With PBEsol, we obtain for Nb4ZrFe5 in P4/mmm (at 6 GPa) a C13 of 184.4 GPa, a C33 of 316.5 GPa, a C44 of 52.36 GPa, a maximum local spin moment of 1.090 μB, a Poisson's ratio ν_H in the Hill approximation of 0.383 and a longitudinal sound speed in the polycrystalline material of 5.881 km/s. Calculations on CaPdPtGe2 in I-4m2 with AM05 yield an average DOS within approximately ±0.2 eV of the Fermi level of 0.529 states/eV per atom.